First-principles data

formula; symmetry; functional; remark; calculated energy gap [eV]
CuZn2AlTe4; I-42m; HSE06 hybrid DFT; -; 2.26
K3BeH5; I4/mcm; HSE06 hybrid DFT; -; 5.01
NiRhS4; P2_1/c; HSE06 hybrid DFT; -; 0.38
Ba2BiZnO5; Cmc21; HSE06 hybrid DFT; -; 0.00
Mg5InSn2; Immm; r2SCAN meta-GGA; -; 0.00
Rb2TiSb2Se6; C2/m; HSE06 hybrid DFT; -; 1.03
Ta2PtTe7; C2/m; HSE06 hybrid DFT; -; 0.00
TmTe2; P4/nmm; HSE06 hybrid DFT; 4f levels left out; 0.00